Crystal, Symmetry, System, Theory, Remark, Result
gaseous Zr(OtBu)2⁻, -, anion of: bis(tert-butoxo)zirconium, ωB97M-V//ωB97X-D3(BJ), -, spin multiplicity of the lowest electronic state 2
the reaction cyclo[CCHCHCHCH]* → cyclo[CCCHCHCH]* + H* on Si-terminated ZrSi2(021) (axes c < a < b), -, -, harmonic transition-state theory on optB88-vdW//rev-vdW-DF2, the same calculation in rev-vdW-DF2 missed its lab check on barriers, log10 kf(200 °C) in s⁻¹ 5.5; log10 kf(300 °C) in s⁻¹ 6.9; log10 kf(400 °C) in s⁻¹ 7.9; log10 of the backward rate constant in site⁻¹ s⁻¹ at 300 °C and unit coverages 2.7
one iridium atom on an unsupported 1T-phase ZrS2 monolayer with one sulfur vacancy on the upper side, -, at the highest point of the minimum-energy path through the sheet, r2SCAN+rVV10, -, deformation energy of the sheet 1.52 eV
titanium disilicide, Cmcm, substitutional O (O_Ti) in the off-centre configuration, RPBE + defect scattering theory, not checked against measurements, direction-averaged residual resistivity per atomic percent in the dilute limit 124 μΩ cm per at.%
amorphous indium-gallium oxide (1:1 In:Ga), -, "O atom (bonded to 1 In and 2 Ga; to 1 In and 3 Ga without the defect; 2.58 Å from the defect) at an O vacancy holding two H (charge +2; as one H on metal and a hydroxyl; the missing O was bonded to 1 In and 2 Ga; nearest metals Ga at 1.8 Å, Ga at 1.9 Å, In at 2.4 Å, Ga at 3.4 Å and In at 3.8 Å)", HSE06 on r2SCAN geometries, such values missed their lab check; a learned potential made the glass, ¹⁷O quadrupolar coupling constant C_Q 4.03 MHz
Cu3Al, Pmmn, "substitutional Cu on the Al sublattice paired with a single Al vacancy, cell chosen so that a < b", GGA-PBEsol, the same calculation in r2SCAN missed its lab check on diffusion in compounds; its lowest form is Cu vacancy plus 2 × Cu on Al's site, effective defect formation energy in the stoichiometric compound at 300 °C 1.74 eV
H-free amorphous silicon oxycarbide with 9 at.% C (Si42C10O64 model), -, "reaction Si-C + HF → Si-F + H-C of one molecule with one Si-C bond, attack at Si with 3 O and 1 C nearest neighbors, breaking a typical 1.89 Å bond to C, which has 4 Si neighbors and bond angles of 107°, 114° and 117° with that bond", rev-vdW-DF2 on r2SCAN+rVV10 geometries, "barely checked against measurements; the glass is a bond-switching model; probably about 0.2 eV too low, to judge by coupled cluster on molecules", energy of the transition state with respect to the separated reactants (free molecule and glass) 1.98 eV; activation energy relative to the molecule's lowest-energy state next to the bond 2.26 eV
CH3F/β-Si3N4(0001) adsorption system with site densities of 6.0 per nm² for NH2 and 6.0 per nm² for NH, -, "adsorbed as the whole molecule, 0.67 per square nanometre", RPBE-D3//r2SCAN+rVV10, not checked against measurements, adsorbate binding energy Eb (more negative = stronger binding) -0.26 eV